compound; symmetry; theory; largest local magnetic moment (spin contribution) [Bohr magnetons]
LiTbSe2; R-3m, No. 166; HSE06 hybrid DFT; 5.904